| crystal | system | theory | remark | k∥-conserving fraction of electron reflection | fraction of electron reflection that is interband |
|---|---|---|---|---|---|
| fcc Cu(110) with one surface Cu vacancy per cell | surface cell area 108 Å² | r2SCAN meta-GGA | not checked against measurements | 0.86 | 0.00 |